DFT results

Task: estimate the DFT (r2SCAN) result for Y₈GaSe₄S₃ (No. 166).
Answer: energy of formation -1.99 eV/atom